Simulation summary

1. RuAl in Pm-3m, Mn-O pair (Mn on Al's site and interstitial O), CsCl type structure, 108-site supercell, 1.95 Å apart, sharing no host neighbours, O beside 1 Al: DFT (r2SCAN) shortest O-Al interatomic distance 1.75 Å